Calculated properties

formula, space group, theory, unscreened plasma energy of free electrons [eV], least unscreened plasma energy over polarisations [eV], lowest plasmon [eV], plasmonic quality −ε1/ε2 at 633 nm, sunlight absorbed by an opaque piece [%], daylight through a 10 nm film [%]
GaY₅S₄, I4/m, r2SCAN meta-GGA, 3.85, 3.60, 17.11, 0.06, 54, 48
Zn₇Ni₄La₃, C2/m, r2SCAN meta-GGA, 3.29, 2.53, 12.79, 0.33, 36, 23